Simulation summary

Calculations on MoO2(C6H6O7)(OH)⁻ (aq) (distorted octahedral, singlet, ligand bound by 1 alcohol O and 2 carboxyl O, protonated at carboxyl O ×2; ligand, in any protonation state: citrate) with B3LYP-D4/C-PCM with no outer waters yield a bond length from Mo to the ligand's alcohol O of 1.943 Å, a shortest bond length from Mo to the ligand's carboxyl O of 2.219 Å, a longest bond length from Mo to the ligand's carboxyl O of 2.531 Å, a shortest bond length from Mo to oxo of 1.709 Å, a longest bond length from Mo to oxo of 1.715 Å and a bond length from Mo to hydroxide of 1.921 Å. Calculations on [MoO2(C4H4O5)(H2O)2] dissolved in water (distorted octahedral, singlet, ligand bound by 1 alcohol O and 1 carboxyl O, protonated at carboxyl O; ligand, in any protonation state: L-malate) with B3LYP-D4/C-PCM with no outer waters yield a bond length from Mo to the ligand's alcohol O of 1.896 Å, a bond length from Mo to the ligand's carboxyl O of 2.152 Å, a shortest bond length from Mo to oxo of 1.702 Å, a longest bond length from Mo to oxo of 1.708 Å, a shortest bond length from Mo to water of 2.157 Å and a longest bond length from Mo to water of 2.330 Å.